Computed values

Compound & Case & Functional & Result \\
\hline
polar o-ZrO$_{2}$ with 6.25% of the cations replaced by Al and 1.56% of the O sites left vacant as compensation & (001) epitaxial film, -1% biaxial strain, alloy modeled by one Zr$_{30}$Al$_{2}$O$_{63}$ SQS & r²SCAN+rVV10 & average Bader charge of Al 2.60 e; average Bader charge of Zr 2.69 e; average Bader charge of O -1.36 e \\
sphalerite-structure AlN:(Ca,Hf) with 25 at.% Ca and 25 at.% Hf relative to all cations & zero stress, one Al$_{24}$Ca$_{12}$Hf$_{12}$N$_{48}$ special quasirandom structure (SQS) & r²SCAN+rVV10 & average Bader charge of Al 2.47 e; average Bader charge of Hf 2.27 e; average Bader charge of Ca 1.43 e; average Bader charge of N -2.16 e \\